{"compound": "NbHf4C2N3", "space_group": "Cm", "system": "neutral missing Hf atom (site 4 of 4), 30-atom cell", "method": "r2SCAN+SOC", "density of states within about 0.4 eV of the Fermi energy [states/eV per atom]": 0.231}
{"compound": "Fe2CuS3", "space_group": "Pnma", "method": "WC", "remark": "doubtful: the run may have ended in a false, metastable or unconverged electronic or spin state", "density of states within about 0.4 eV of the Fermi energy [states/eV per atom]": 0.696}
{"compound": "Cu2Pt3Ba", "space_group": "P6/mmm", "system": "neutral H at an interstitial site, 36-atom cell", "method": "DFT (PBEsol)", "density of states within about 0.4 eV of the Fermi energy [states/eV per atom]": 0.494}
{"compound": "NbHf4CN4", "space_group": "R3m", "method": "hybrid DFT (HSE06)", "density of states within about 0.4 eV of the Fermi energy [states/eV per atom]": 0.284}
{"compound": "CoMn3Si4", "space_group": "R3", "method": "DFT (PBEsol)", "density of states within about 0.4 eV of the Fermi energy [states/eV per atom]": 0.814, "spin polarization near EF [%]": -4.88, "largest on-site spin moment [Bohr magnetons]": 0.512}
{"compound": "Al4Ni5Zr", "space_group": "P4/mmm", "system": "neutral missing Ni atom (site 2 of 3), 40-atom cell", "method": "DFT (LDA)", "density of states within about 0.4 eV of the Fermi energy [states/eV per atom]": 0.579}
{"compound": "InAu2Mg3", "space_group": "Pmc2_1", "method": "TM", "density of states within about 0.4 eV of the Fermi energy [states/eV per atom]": 0.307}
{"compound": "MoTi4Zr2N7", "space_group": "P-1", "system": "neutral missing Ti atom (site 2 of 2), 42-atom cell", "method": "hybrid DFT (HSE06)", "density of states within about 0.4 eV of the Fermi energy [states/eV per atom]": 0.297}
{"compound": "Fe13Si2", "space_group": "P-1", "system": "Sn substituting for Si, 1 in 4", "method": "DFT (PBEsol)", "remark": "doubtful: it relaxed to a cell whose proportions differ from the given one's by over 8%", "density of states within about 0.4 eV of the Fermi energy [states/eV per atom]": 0.867, "spin polarization near EF [%]": 16.11, "net spin magnetisation per cell [Bohr magnetons]": 51.46, "largest on-site spin moment [Bohr magnetons]": 2.366}
{"compound": "Ir4Mo11Ta", "space_group": "P1", "system": "middle pair", "method": "DFT (r2SCAN)", "density of states within about 0.4 eV of the Fermi energy [states/eV per atom]": 0.966, "defect–defect interaction energy (negative if attractive) [eV]": -0.001}
{"compound": "B1 UAs", "system": "La substituting for U, 1 in 16", "method": "PBEsol+SOC", "density of states within about 0.4 eV of the Fermi energy [states/eV per atom]": 2.455, "net spin magnetisation per cell [Bohr magnetons]": 26.42, "largest on-site spin moment [Bohr magnetons]": 1.630, "maximum on-site orbital magnetic moment (absolute value) [Bohr magnetons]": 2.499}
{"compound": "NiNa2H4", "space_group": "I4/mmm", "system": "Pd substituting for Ni, 1 in 9", "method": "DFT (PBEsol)", "density of states within about 0.4 eV of the Fermi energy [states/eV per atom]": 0.155}
{"compound": "In2ZnY", "space_group": "P4/mmm", "system": "neutral Y-on-In antisite defect, 32-atom cell", "method": "DFT (PBEsol)", "density of states within about 0.4 eV of the Fermi energy [states/eV per atom]": 0.436}
{"compound": "Co2FeScC", "space_group": "P4/mmm", "system": "neutral missing Co atom, 30-atom cell", "method": "DFT (r2SCAN)", "remark": "doubtful", "density of states within about 0.4 eV of the Fermi energy [states/eV per atom]": 0.548, "spin polarization near EF [%]": -7.75, "net spin magnetisation per cell [Bohr magnetons]": 12.36, "largest on-site spin moment [Bohr magnetons]": 1.861}
{"compound": "ordered Sn0.5Si3.5Ge3C", "space_group": "Imm2", "system": "neutral Sn-on-Si antisite defect (next to 2 C and 2 Ge), 32-atom cell", "method": "BEEF-vdW", "density of states within about 0.4 eV of the Fermi energy [states/eV per atom]": 0.198}
{"compound": "Sn6Fe6Ti", "space_group": "P6/mmm", "system": "neutral missing Sn atom (site 1 of 3), 39-atom cell", "method": "DFT (r2SCAN)", "remark": "not the ground state", "density of states within about 0.4 eV of the Fermi energy [states/eV per atom]": 0.528, "spin polarization near EF [%]": -22.73, "net spin magnetisation per cell [Bohr magnetons]": 47.03, "largest on-site spin moment [Bohr magnetons]": 2.740}